DFT results

compound & system & method & remark & peak depth of the impinging Xe relative to the slab's highest atom (negative on the vacuum side) [Å] & r$_{min}$(projectile–Pt) over the trajectory [Å] & maximum Pt recoil energy in the slab [eV] \\
\hline
pristine Pt(111) & one impact of a neutral 4 eV Xe atom, projectile launched 45° from the normal, aimed to miss one top-layer platinum atom by 1.17 Å and another by 1.94 Å, 0 K substrate & r2SCAN molecular dynamics & one trajectory, not a mean & -1.99 & 2.30 & 0.68 \\